r²SCAN run on LaYPt4Si4 in Cmmm, neutral Si-on-Pt antisite (site 1 of 2), 30-atom cell finished: DOS within ~0.4 eV of EF = 0.351 states/eV per atom
WC run on bcc tungsten, substitutional Mo (Mo_W), 12.5% Mo finished: DOS within ~0.4 eV of EF = 0.511 states/eV per atom
r²SCAN run on Y2Sc2Si3 in P-6m2, neutral Si interstitial, 28-atom cell finished: DOS within ~0.4 eV of EF = 0.537 states/eV per atom
GGA-PBE run on SnHfGe2 in R3m, In substituting for Hf, 1 in 7 finished: DOS within ~0.4 eV of EF = 0.339 states/eV per atom
r²SCAN run on FeNiS2, 2D sheet finished: DOS within ~0.4 eV of EF = 0.769 states/eV per atom, degree of spin polarisation around EF = 29.43 %, largest local spin magnetic moment μ_spin = 2.944 Bohr magnetons
GGA-PBE run on In4P3N in P-43m, no. 215 (remark: doubtful) finished: DOS within ~0.4 eV of EF = 0.059 states/eV per atom
GGA-PBEsol run on Fe3Ni4 in R-3m, no. 166 finished: DOS within ~0.4 eV of EF = 1.081 states/eV per atom, degree of spin polarisation around EF = -38.51 %, largest local spin magnetic moment μ_spin = 2.440 Bohr magnetons
PBE+D3(BJ) run on WNbS3Te in P3m1, no. 156, Ta on the Nb site (Ta_Nb), 1 in 4 (remark: doubtful) finished: DOS within ~0.4 eV of EF = 0.470 states/eV per atom
GGA-PBE run on Ti2CuZnSi4 in P-4m2, no. 115 finished: DOS within ~0.4 eV of EF = 0.242 states/eV per atom
GGA-PBEsol run on TiWMo2Al12 in P-1, no. 2 finished: DOS within ~0.4 eV of EF = 0.327 states/eV per atom
GGA-PBE run on ordered W0.5Mo0.5Al5 in P312, no. 149 finished: DOS within ~0.4 eV of EF = 0.193 states/eV per atom
GGA-PBE run on Ru2CoPtSi8 in P2/m, no. 10 finished: DOS within ~0.4 eV of EF = 0.431 states/eV per atom